Simulation summary

Compound, Case, Theory, Remark, ⁶⁷Zn C_Q [MHz]
"In-Ga-Zn oxide (amorphous, 1:1:2 metal atomic ratio)", "Zn atom (bonded to 4 O at 1.85 to 2.38 Å), quenched sample no. 5, free of defects", r²SCAN with semicore states, such values missed their lab check; a learned potential made the glass, -41.6